Calculated properties

rhombohedral Ga5AlAs6 (R3) | PBEsol | electron effective mass: 0.05 m_e
tetragonal PbCaSn2O6 (P4/mmm) | PBEsol | electron effective mass: 0.24 m_e